First-principles data

The (100) surface plane of Ag2GaGeSr (space group I4mm) (thickness t = 4.5 Å) was studied in r²SCAN, where its WF equals 3.7 eV. The (100) surface of PtCuAl4 (space group C2/m) (6.7 Å film) was studied in r²SCAN, where its WF equals 4.3 eV. Within DFT-LDA, the (11-20) surface plane of PTeY2 (space group R-3m) (thickness t = 4.1 Å) is found to have a WF of 3.4 eV. Within BLYP, the (110) surface plane of Cu5La4Y (space group P4/mmm) (thickness t = 10.0 Å) is found to have a WF of 1.7 eV. Within r²SCAN, the (100) surface plane of As2Fe4Sc (space group P42/mnm) (thickness t = 10.4 Å) (remark: doubtful) is found to have a WF of 4.7 eV. Within HSE, the (100) surface plane of CuGaIrZn (space group I-4m2) (thickness t = 5.7 Å) is found to have a WF of 4.5 eV. The (10-11) surface plane of AgPt4 (space group R-3m) (thickness t = 4.8 Å) was studied in HSE, where its WF equals 5.7 eV. Within DFT-LDA, the (111) surface plane of AlY3 (space group Pm-3m) (thickness t = 8.2 Å) is found to have a WF of 3.6 eV.